crystal & system & theory & remark & formation energy of substitutional Pd on the Si site (referenced to the elemental solids) [eV] \\
\hline
single Pd_Si defect 2.7 Å beneath the Si-terminated IrSi(011) surface & axis convention b < a < c & rev-vdW-DF2 & this method missed its lab check on pure metals & 3.16 \\